DFT results

At the r2SCAN level, Ru2 Sc4 Sn5 [P2/m] shows an interband ε2 (3 eV) of 19 and an interband ε2 (5 eV) of 8.2.